The (101) facet of Ti₅Te₄ [I4/m, no. 87] (13.8 Å slab) was studied in vdW-DF3-opt1, where its density of states within about 0.2 eV of the Fermi level equals 1.003 states/eV per atom.

Within r²SCAN, the (112̄0) facet of AuCrTe₂ [R3̄m, no. 166] (7.9 Å slab) is found to have a density of states within about 0.2 eV of the Fermi level of 0.117 states/eV per atom, a spin polarisation near the Fermi level of 57.28 % and a largest spin moment on one atom of 3.522 μB.

Within AM05, La3B4 [Immm] is found to have a density of states within about 0.2 eV of the Fermi level of 0.671 states/eV per atom.

IrNi₂Sb₆ [P3̄1m, no. 162] was studied in r²SCAN, where its density of states within about 0.2 eV of the Fermi level equals 0.283 states/eV per atom.

Within LDA, Ti2NbZn3 [P4/mmm] is found to have a density of states within about 0.2 eV of the Fermi level of 0.958 states/eV per atom.

Within GGA-PBEsol, the (110) facet of Pt₅PdCu₄ [P4/mmm, no. 123] (7.7 Å slab) (remark: doubtful) is found to have a density of states within about 0.2 eV of the Fermi level of 1.119 states/eV per atom.

A slab model of the (100) surface of La₂AgSn₂ (≈8-Å-thick layer with the outermost La substituted by Y, indices in the ordered crystal's lattice basis) was studied in LDA, where its density of states within about 0.2 eV of the Fermi level equals 0.702 states/eV per atom.

The (010) facet of Ta₅Cr [Cmmm, no. 65] (13.6 Å slab) was studied in BEEF-vdW, where its density of states within about 0.2 eV of the Fermi level equals 1.268 states/eV per atom.